When an In atom (neighbours O at 2.09, 2.14, 2.20, 2.28 and 2.51 Å; H at 1.86 Å; nearest metal In at 3.06 Å; 1.86 Å from the defect) at an O vacancy holding one H (charge +1; as H on metal; the missing O was bonded to 3 In and 1 Ga; nearest metals In at 2.0 Å, In at 2.4 Å, Ga at 2.5 Å, In at 2.6 Å and In at 2.8 Å) in amorphous In-Ga oxide (In:Ga = 3:1) is calculated with r2SCAN ΔSCF (remark: not checked against measurements; a learned potential made the glass; includes a lasting rearrangement of the glass; without the cell's charged background, about 0.2 eV higher per unit of positive charge), the In 3d XPS binding energy shift vs. the mean over In atoms in the defect-free film is 0.01 eV.
When Au$_3$Hf in Pmmn, orthorhombic (with lattice parameters ordered a < b) is calculated with r2SCAN + spin-orbit coupling (remark: not checked against measurements), the ρλ along the a axis at constant λ is 16.9 ×10⁻¹⁶ Ω m², the (ρ₀λ)_b, constant mean free path is 10.1 ×10⁻¹⁶ Ω m², the ρλ along the c axis at constant λ is 23.7 ×10⁻¹⁶ Ω m² and the ρλ averaged over directions at constant λ is 15.0 ×10⁻¹⁶ Ω m².
When a shorted capacitor of polar (Pca21) Hf0.5Zr0.5O2 (001) between O-ended IrO2(100) electrodes (8 cation planes thick, ordered alloy, rutile IrO2 strained to fit the film, abrupt single-domain model, polarization counted from cubic fluorite, with 1/2 O removed and 1/2 F added for each outermost cation at its top interface, polarized away from the top interface) is calculated with PBEsol on r2SCAN+rVV10 geometries (remark: not checked against measurements; the reference film became distorted at an interface; includes any change in the interface's reconstruction), the energy change from the stoichiometric interface (relative to O2 and F2 at 0 K, uncorrected) is -1.13 eV per O replaced.
We ran r2SCAN+rVV10 on t-Hf$_{0.5}$Zr$_{0.5}$O$_2$:Tm (P42/nmc) with 6.25% Tm on the cation sublattice and 1.56% charge-compensating V_O on the O sublattice (unstressed, disorder represented by a single Hf$_{15}$Zr$_{15}$Tm$_2$O$_{63}$ quasirandom cell) (remark: not checked against measurements) and found that its average high-frequency dielectric constant ε$_∞$ is 4.88.
When interstitial C at the asymmetric 35.4° grain boundary (1 -4 1)/(-11 -4 5) (Σ27) in fcc Ir (site ranked 47 of 148 from the most stable by a learned potential, 1.06 solute atoms per nm²) is calculated with LAK + Landauer transport (remark: the same calculation in r2SCAN missed its lab check on pure metals' clean boundaries), the solute-induced increase in specific grain boundary resistance is 0.063 fΩ m², the AR is 0.712 fΩ m², the mean electron reflectance with the (1 $\bar{4}$ 1) grain as the incident side is 59.2 %, the mean electron reflectance with the ($\bar{1}$1 $\bar{4}$ 5) grain as the incident side is 58.4 % and the Landauer conductance per unit cross-sectional area is 0.8256 ×10¹⁵ S/m².
When the etch step *Zr + *OH + HF(g) + HF(g) → *Zr-F + HF(g) + H2O(g) (HF turning OH into H2O, with a second HF as the proton's relay) on hydroxylated monoclinic ZrO$_2$($\bar{1}$11) slab with 2.3 terminal OH, 2.3 bridging OH and 2.3 H$_2$O per nm² of surface (simulation box with 1.33 nm² in-plane area) is calculated with r2SCAN+rVV10 (remark: the saddle covers only a later part of the step), the zero-point correction to the activation barrier (from the start of the path) is -0.01 eV and the ZPE correction to E$_{TS}$ (referenced to the separated reactants) is 0.18 eV.
We ran r2SCAN on Mn at a Ni site of the [001] Σ5 (310) symmetric tilt grain boundary in C1 (CaF2-type) NiSi$_2$ (solute on the Ni site 2.7 Å away from the interface plane, boundary area of 0.92 nm² per solute atom) (remark: not checked against measurements) and found that its energy change on moving the solute from a substitutional site in bulk NiSi$_2$ to the segregation site is 0.84 eV.
When an O atom (bonded to 2 In and 1 Ga at 1.85 to 2.23 Å) in non-crystalline In–Ga–Zn oxide with [In]:[Ga]:[Zn] = 3:2:1 (non-defective cell, melt-quench realization 3) is calculated with r2SCAN (remark: such values missed their lab check; a learned potential made the glass), the C_Q(¹⁷O) is 4.87 MHz and the EFG tensor asymmetry is 0.24.